First-principles data

With MACE-MPA-0 (machine-learned potential), we obtain for tetragonal V4CrMn in P4/mmm, tetragonal a lowest ω_opt(Γ) (< 0 if imaginary) of 115.0 cm^-1.
With r²SCAN, we obtain for barite-type TlO4Cl(010) (8.6 Å slab) an ionization potential of 7.6 eV.